Computed values

Formula; Case; Functional; Remark; Result
the reaction RuF* → Ru* + F* on Ru(0001) precovered with 3.9 C per nm²; 1.02 nm² cell; optB88-vdW//rev-vdW-DF2; "the same calculation in rev-vdW-DF2 missed its lab check on clean surfaces' barriers; the search may have missed a lower arrangement of the layer"; "reaction barrier measured from the adsorbed reactant 1.09 eV; reverse reaction barrier with respect to separately adsorbed products 0.13 eV; transition-state destabilisation relative to the clean surface, both energies referenced to the gas (positive = less stable) 0.18 eV"
reaction Rh(hfac)* → Rh* + hfac* on Rh(111); hfac: hexafluoroacetylacetonate; optB88-vdW//rev-vdW-DF2; the same calculation in rev-vdW-DF2 missed its lab check; reaction barrier measured from the adsorbed reactant 0.41 eV
the reaction CH3CCH* → CH2CCH* + H* on Cu(111); -; rev-vdW-DF2; this method missed its lab check; "reaction barrier measured from the adsorbed reactant 1.39 eV; apparent activation barrier, referenced to the gas-phase reactant 0.03 eV"
loss of one H atom from adsorbed CH2CHCHCH to the surface, forming CHCHCHCH* and H*, on Al-terminated CuAl2(001) (θ phase); -; rev-vdW-DF2; this method missed its lab check; reaction barrier measured from the adsorbed reactant 1.33 eV
SiClCH2CHCH2(ads) → SiCH2CHCH2(ads) + Cl(ads) on Si-terminated PtSi(011) (axes b < a < c); -; RPBE//rev-vdW-DF2; the barrier may be far too high, as the path may not begin at the reactant's lowest pose; reaction barrier measured from the adsorbed reactant 0.65 eV
the reaction cyclo[CH2CH2CH2CH2CH]* → cyclo[CH2CH2CH2CHCH]* + H* on Si-terminated C49-TiSi2(021) (axes a < c < b); -; RPBE//rev-vdW-DF2; the barrier may be too low, as DFT didn't follow the whole path; reaction barrier measured from the adsorbed reactant 1.65 eV
CH3Cl* → CH3* + Cl* on Mo(321); -; rev-vdW-DF2; this method missed its lab check; "reaction barrier measured from the adsorbed reactant 0.18 eV; apparent activation barrier, referenced to the gas-phase reactant -0.70 eV"
reaction Co(iPr-amd)* → Co(CH3CH(CH2)NC(CH3)NCH(CH3)CH3)* + H* on Co(0001); iPr-amd: N,N'-diisopropylacetamidinate; rev-vdW-DF2; this method missed its lab check; reaction barrier measured from the adsorbed reactant 0.87 eV
reaction Co(cyclo[C(CHCH3)CHCHCHCH])(EtCp)* → Co(EtCp)* + cyclo[C(CHCH3)CHCHCHCH]* on Si-terminated CoSi2(111); -; RPBE//rev-vdW-DF2; the saddle is mainly another motion than the bond's breaking; reaction barrier measured from the adsorbed reactant 2.02 eV
H–O bond scission of OH* to H* + O* over the Al/Co termination of CoAl(110); -; optB88-vdW//rev-vdW-DF2; the same calculation in rev-vdW-DF2 missed its lab check; reaction barrier measured from the adsorbed reactant 0.80 eV
reaction AlH(EtCp)* → AlH* + (EtCp)* on Al/Ni-terminated NiAl(110); -; RPBE//rev-vdW-DF2; -; reaction barrier measured from the adsorbed reactant 1.47 eV
the reaction Rh(PF3)3* → Rh(PF3)2* + PF3* on Al/Rh-terminated RhAl(110); -; RPBE//rev-vdW-DF2; -; reaction barrier measured from the adsorbed reactant 0.62 eV